optB88-vdW//rev-vdW-DF2 gives the reaction TaCpN* → Ta(Cp)* + N* on N-terminated ε-TaN(10-11) (remark: the same calculation in rev-vdW-DF2 missed its lab check; the saddle has no imaginary mode on a rigid slab) an activation barrier from the adsorbed reactant of 1.00 eV.
r2SCAN+rVV10//rev-vdW-DF2 gives CH3CH2OH* → CH3CHOH* + H* on ethylbenzene-precovered Mo(110) (1.7 molecules/nm²) (1.75 nm² cell, PhEt: ethylbenzene) (remark: the same calculation in rev-vdW-DF2 missed its lab check on clean surfaces' barriers; the search may have missed a lower arrangement of the layer) an activation barrier from the adsorbed reactant of 0.64 eV and a reverse activation barrier from the separately adsorbed products of 1.19 eV.
optB88-vdW//rev-vdW-DF2 gives the reaction CHCHNH* → CHCHN* + H* on Ni/Si-terminated NiSi(010) (axes b < a < c) (remark: the same calculation in rev-vdW-DF2 missed its lab check) an activation barrier from the adsorbed reactant of 1.17 eV.
optB88-vdW//rev-vdW-DF2 gives the reaction Sc(Me-amd)Cp2* → Sc(Me-amd)(Cp)* + (Cp)* on Al/Sc-terminated Al3Sc(111) precovered with 15.3 Al per nm² (2.03 nm² cell, Me-amd: N,N'-dimethylacetamidinate) (remark: the same calculation in rev-vdW-DF2 missed its lab check on clean surfaces' barriers; the surface itself rearranges; the layer rearranges into a higher form than its reference, and a lower one may exist; the path may rise further; only an estimate, as no saddle converged) an activation barrier from the adsorbed reactant of 0.86 eV and an energy of the transition state relative to the gas-phase reactant of -0.35 eV.
optB88-vdW//rev-vdW-DF2 gives AlCl3* dissociation to AlCl2* and Cl* on the Al/Ir-terminated IrAl(110) surface at a preadsorbed Al coverage of 3.9 nm⁻² (1.02 nm² cell) (remark: the same calculation in rev-vdW-DF2 missed its lab check on clean surfaces' barriers; it may split as it lands) an activation barrier from the adsorbed reactant of 0.70 eV.
r2SCAN+rVV10//rev-vdW-DF2 predicts that the decomposition of chemisorbed or physisorbed HfH(NH2)Cl to surface-bound Hf(NH2)Cl and H on Hf/N-terminated HfN(100) (remark: the same calculation in rev-vdW-DF2 missed its lab check) has an activation barrier from the adsorbed reactant of 0.73 eV.
RPBE//rev-vdW-DF2 predicts that *CH2N(CH2)CH2 → *CH2N(CH)CH2 + *H over Pt(111) has an activation barrier from the adsorbed reactant of 1.73 eV.
optB88-vdW//rev-vdW-DF2 predicts that the reaction SiCl4* → SiCl3* + Cl* on Si-terminated PtSi(011) (axes b < a < c) precovered with 5.1 Cl per nm² (1.58 nm² cell) (remark: the same calculation in rev-vdW-DF2 missed its lab check on clean surfaces' barriers; the barrier may be too high, as the path starts above the reactants' lowest state; the layer rearranges into a higher form than its reference, and a lower one may exist) has an activation barrier from the adsorbed reactant of 1.84 eV, an energy of the transition state relative to the gas-phase reactant of 1.46 eV and an energy of the transition state less that on the clean surface, both relative to the gas of 1.42 eV.
optB88-vdW//rev-vdW-DF2 gives isomerization of cyclic C(CC)CCCHCH(ads) to CHCHC(CC)CC(ads) over Al/Ru-terminated RuAl (110) (remark: the same calculation in rev-vdW-DF2 missed its lab check) an activation barrier from the adsorbed reactant of 1.44 eV.
r2SCAN+rVV10//rev-vdW-DF2 gives the reaction Al(CH3CH(CH2)CH3)(hfac)* → Al(hfac)* + CH3CH(CH2)CH3* on Al/Cu-terminated θ-CuAl2(101) (hfac: hexafluoroacetylacetonate) (remark: the same calculation in rev-vdW-DF2 missed its lab check) an activation barrier from the adsorbed reactant of 0.76 eV.
RPBE//rev-vdW-DF2 gives the reaction Ni(CH2CHCH2)(Cp)* → Ni(cyclo[CCHCHCHCH])(CH2CHCH2)* + H* on Ni-terminated δ-Ni2Si(100) (axes b < a < c) (remark: an adsorbate's ring lies on the surface, and has nearly left its metal; close to its periodic image, so may depend on the cell's size; the barrier may be too low, as DFT didn't follow the whole path) an activation barrier from the adsorbed reactant of 1.56 eV.
optB88-vdW//rev-vdW-DF2 predicts that SiH3CH3(ads) → CH3(ads) + SiH3(ads) on W(110) (remark: the same calculation in rev-vdW-DF2 missed its lab check; it probably has a faster way to split) has an activation barrier from the adsorbed reactant of 1.06 eV and an energy of the transition state relative to the gas-phase reactant of -1.56 eV.